DFT results

## free-standing (101) slab of polar orthorhombic (Pca21) HfO2 with 6 cation layers, 3 adsorbed H2O per face in a 36 Å² cell, negative face given 1 H⁺ taken from the positive face, polar direction c
LDA on r2SCAN+rVV10 geometries results
remark: not checked against measurements
surface energy per unit area (mean of both faces, relative to the crystal and free H2O at 0 K): -0.5 J/m^2
E_rel w.r.t. monoclinic P21/c bulk and H2O(g) at 0 K: -127.7 meV per cation
energy of the uncleaved crystal above the bulk monoclinic phase (space group P21/c): 48.6 meV per cation
E_ads(H2O) per cell vs. the bare slab (negative = favourable): -12.082 eV

## a free-standing (110) film of 8 cation layers cut from polar orthorhombic (Pca21) Hf0.5Zr0.5O2, polar axis c, Hf and Zr in alternate planes, with 5 H2O taken up on each face per 37 Å² cell
LDA on r2SCAN+rVV10 geometries results
remark: the same calculation in r2SCAN+rVV10 missed its lab check
surface energy per unit area (mean of both faces, relative to the crystal and free H2O at 0 K): -1.6 J/m^2
E_ads per H2O on the clean slab (negative if exothermic): -1.560 eV

## a free-standing (010) film of 6 cation layers cut from polar orthorhombic (Pca21) ZrO2, polar axis c, with 2 H2O taken up on each face per 27 Å² cell
one-shot HSE06 on r2SCAN+rVV10 orbitals and geometries results
remark: the same calculation in r2SCAN+rVV10 missed its lab check
surface energy per unit area (mean of both faces, relative to the crystal and free H2O at 0 K): -0.1 J/m^2
E_ads per H2O on the clean slab (negative if exothermic): -1.506 eV